| crystal | space group | functional | electron mass (along a) [m_e] | electron mass (along c) [m_e] | electron mass (along b) [m_e] |
|---|---|---|---|---|---|
| Cd1 Cs1 F6 Rh1 | Imma, No. 74 | DFT (r2SCAN) | 0.70 | 18 | 21 |